We ran PBEsol on r2SCAN+rVV10 geometries on an m-Hf$_{0.5}$Zr$_{0.5}$O$_2$ (001) slab in vacuum (P21/c, 6 cation layers) (alternate Hf and Zr planes, 2×1 cell, no passivation, 2 Nd for Hf and 1 V_O per 53 Å² of cell area, dopants in the innermost layers) (remark: not checked against measurements; its sign can depend on which middle layer the dopants took) and found that its doping-induced change in the vacuum-level step (face with the higher undoped vacuum level minus face with the lower) is -0.24 eV.
We ran r2SCAN on r2SCAN+rVV10 geometries on a free-standing (101) film of 6 cation layers cut from tetragonal (P42/nmc) HfO2 (indexed on a 3.6 × 3.6 × 5.2 Å cell, with 2 H2O taken up on each face, doped with 1 Si for Hf per 45 Å² cell, dopants in the outermost cation layer at the face with the lower vacuum level before doping) (remark: not checked against measurements; includes the doped film's leaving its phase; sensitive to the arrangement of H) and found that its doping-induced change in the vacuum-level step (face with the higher undoped vacuum level minus face with the lower) is 1.65 eV.